First-principles data

| crystal | case | method | remark | result |
|---|---|---|---|---|
| CNH$_2$ surface species on an Al$_3$Ti(110) slab with aluminum termination | - | rev-vdW-DF2 | - | net Bader charge of the adsorbate -1.99 e; change in work function due to adsorption of one adsorbate per 1.4 nm² -0.38 eV; top harmonic vibrational frequency of the adsorbed species 3341 cm^-1 |
| tBuNH2 adsorbed on hydroxylated anatase TiO2(001), with 4.7 terminal OH per nm² | adsorbed as the whole molecule, 0.78 per square nanometre | r2SCAN+rVV10 | the real surface's reconstruction is left out; at best metastable, as a reacted form is lower in r2SCAN+rVV10 | net Bader charge of the adsorbate 0.15 e; shift in the local vacuum level above the surface upon adsorption -0.68 eV |